compound; space group; case; method; distance between Na and its nearest neighbor O in the 0 charge state [Å]; distance of the Na atom from the lattice site, charge 0 [Å]; distance between Na and its nearest neighbor O in the -1 charge state [Å]; distance of the Na atom from the lattice site, charge -1 [Å]; distance between Na and its nearest neighbor O in the -3 charge state [Å]; distance of the Na atom from the lattice site, charge -3 [Å]
rhombohedral BaTiO3; R3m, #160; Na-on-Ti substitution; r2SCAN; 2.06; 0.17; 2.20; 0.16; 2.21; 0.14